With r²SCAN ΔSCF, we obtain for a Ru atom (bonded to 1 O at 2.27 Å and 9 Ru at 2.58 to 2.77 Å; in the electrode's outer plane) in a stack of sandwich of non-crystalline SiO2 between ruthenium (0001) slabs enriched in oxygen by 1.1 atoms per nm² (remark: atoms' shifts narrowly missed their lab check; one small model of the interface) a Ru 3d binding-energy shift from gaseous RuO4 (Fermi-level reference for the solid, vacuum-level reference for the gas) of -15.45 eV and a shift in Ru 3d binding energy from its average over the electrode's interior ruthenium atoms of -0.32 eV.